Simulation summary

Experimentally, SnO2 (cassiterite, P42/mnm) has a density of 6.99 g/cm³ (gem-quality mineral). Calculations on tin dioxide (SnO2) (P3_121, no. 152) with DFT-PBEsol yield a calculated density of 5.070 g/cm^3, a mean distance to the closest neighbouring atom of 1.957 Å, a lattice parameter a of 5.228 Å, a c-axis lattice parameter of 6.257 Å and a ⟨d⟩ from the Sn site to its 4 NNs of 1.963 Å.